Simulation summary

[ωB97M-V/SMD//B3LYP-D4 with no outer waters] [MoO4]2− in water, tetrahedral geometry, singlet state: Wiberg index of the molybdenum–oxo bond = 1.31